Calculated properties

| compound | symmetry | system | functional | result |
|---|---|---|---|---|
| Li2Mg2Si4O11 | P-1 | - | r2SCAN | mass density 2.86 g/cc; decomposition energy (negative if stable) 13 meV/atom; E_coh 5.92 eV atom⁻¹ |
| Ti₆C₅ | C2/m | dilute solid solution of zirconium | r2SCAN | solution energy of Zr relative to its pure element -0.49 eV; heat of solution of zirconium at its solubility limit 0.52 eV; Zr impurity relaxation volume Ω_rel 5.8 Å^3 |
| Ba₂O | R-3m | - | r2SCAN+rVV10 | atomic volume 32.4 Å3/atom |
| BaY4Si5O17 | P21/m | (011) surface | r2SCAN | E_surf 1.32 J/m^2 |